Simulation summary

* AuBe5-type GdCu5: r2SCAN net magnetic moment μ 0.00 μB/atom
* CaAu4Ga2 (space group I4/mmm): r2SCAN mean Bader effective charge QB of Ca 1.46 e, mean Bader effective charge QB of Au -0.63 e, mean Bader effective charge QB of Ga 0.53 e
* Cs2PdAt2Cl4 (space group I4/mmm): HSE06 calculated band-gap energy 1.35 eV
* strontium palladium gold nitride (Sr2PdAuN) (space group P4/mmm, #123): r2SCAN ε2 at 0.5 eV excluding the intraband (Drude) term 34, ε2 at 0.75 eV excluding the intraband (Drude) term 13, ε2 at 1 eV excluding the intraband (Drude) term 7.1, ε2 at 1.25 eV excluding the intraband (Drude) term 6.0, ε2 at 1.5 eV excluding the intraband (Drude) term 5.6, ε2 at 2 eV excluding the intraband (Drude) term 6.1
* Y3IrPdAl2Sn2 (space group Amm2): r2SCAN real part of the relative permittivity at 633 nm 5.3, absorptive part ε2 of the complex permittivity for 633 nm light 16
* calcium yttrium rhodium boride (CaYRh6B4) (space group Pmmm, #47): r2SCAN magnetization 0.015 T, spin polarization at EF 7 %
* Ba2MgPd3Sn4 intermetallic (space group P-4m2, #115): r2SCAN bulk modulus B 65 GPa
* C17H13FO4S (space group P-1, #2): r2SCAN+rVV10 average volume of carbon atoms by Bader partitioning 9.3 Å^3, average volume of hydrogen atoms by Bader partitioning 6.2 Å^3, average volume of oxygen atoms by Bader partitioning 15.2 Å^3, average volume of sulfur atoms by Bader partitioning 15.6 Å^3, average volume of fluorine atoms by Bader partitioning 16.1 Å^3
* magnesium indium molybdenum fluoride (MgInMoF6) (space group P-31c, #163): r2SCAN+U shifted to the HSE06 gap ordinary refractive index at 589 nm 1.68, index of refraction for c-polarized light (589 nm) 1.65
* TlCe(SO4)2 (space group R-3m, #166): r2SCAN+U shifted to the HSE06 gap threshold energy for direct absorption of 1 per micrometer 7.00 eV, calculated absorption threshold measured from the band-gap energy 2.17 eV, threshold energy for direct absorption of 10 per micrometer 7.32 eV, direct optical absorption coefficient α at λ = 589 nm 0.00 per μm, photovoltaic efficiency limit of a 0.5 μm film from direct optical transitions 0.0 %
* vanadium rhodium carbide (V2RhC) (space group R3m, #160): r2SCAN (remark: metallic, and in good metals electrons carry most of the heat) electron thermal conductivity ke at 300 K (WF law) 26 W/(m·K), B/G 2.68, speed of longitudinal sound waves 6.95 km s⁻¹, transverse speed of sound 3.47 km s⁻¹, average acoustic velocity 3.89 km s⁻¹, characteristic Debye temperature Θ 515 K, κ_min 1.5 W/(m·K)
* VW2Cr3 intermetallic (space group P4/mmm, #123): r2SCAN magnetic moment on the vanadium atom -0.99 μ_B, magnetic moment on the tungsten atom -0.31 μ_B
* Rb3Y3HfSe8 (space group R-3m): r2SCAN+rVV10 average volume of rubidium atoms by Bader partitioning 28.4 Å^3, average volume of yttrium atoms by Bader partitioning 15.2 Å^3, average volume of hafnium atoms by Bader partitioning 13.6 Å^3, average volume of selenium atoms by Bader partitioning 38.0 Å^3
* YbMnSi2O7 (space group C2): r2SCAN+U magnitude of the Yb spin magnetic moment with spin-orbit coupling 0.87 μ_B, magnitude of the Mn spin magnetic moment with spin-orbit coupling 3.36 μ_B, total spin mag. moment incl. SO coupling 4.91 μB per formula unit
* KZn2(BO3)Br2 (space group R32, #155): r2SCAN with spin–orbit coupling valence-band spin splitting 1 meV, spin splitting of the conduction band 0.00 meV
* La6IrGa2 (space group Amm2): r2SCAN lanthanum 5d density of states at the Fermi energy per eV per lanthanum atom 0.74, lanthanum 4f density of states at the Fermi energy per eV per lanthanum atom 0.084, iridium 5d density of states at the Fermi energy per eV per iridium atom 0.27, gallium 4s density of states at the Fermi energy per eV per gallium atom 0.012, gallium 4p density of states at the Fermi energy per eV per gallium atom 0.40
* SrSc(BO3)2 (space group R-3, #148): r2SCAN real part of the relative permittivity at 633 nm 1.6, absorptive part ε2 of the complex permittivity for 633 nm light 0.92
* potassium tetrathiomolybdate (space group Pnma, #62): r2SCAN+rVV10 splitting of the top two valence bands 0.00 eV
* barium yttrium iridium oxide (Ba4YIr3O12) (space group C2/m, #12): r2SCAN oxygen 2p occupation number per atom 5.0, band center ε_2p − E_VBM of occupied O states -3.75 eV
* NaPd3Sn2 intermetallic (space group P6mm, #183): r2SCAN shortest Pd–Sn bond length 2.70 Å, shortest Na–Pd bond length 3.02 Å
* platinum chromium oxide (Pt3CrO8) (space group P6_3mc, #186): r2SCAN magnitude of the Cr spin magnetic moment with spin-orbit coupling 2.03 μ_B, total spin mag. moment incl. SO coupling 2.03 μB per formula unit
* V3Co5 intermetallic (space group Cmmm, #65): r2SCAN formation energy -0.05 eV per atom
* Na2AuBi (space group Cmcm): r2SCAN+rVV10 rate of change of the band gap with pressure -112 meV/GPa, calculated band gap volume deformation potential 3.13 eV, calculated dE_g^dir/d ln V -0.16 eV, bulk modulus 27.9 GPa
* Tl2MnTeO6 (space group P-31c, #163): r2SCAN+U+rVV10 magnitude of the Mn spin magnetic moment with spin-orbit coupling 2.62 μ_B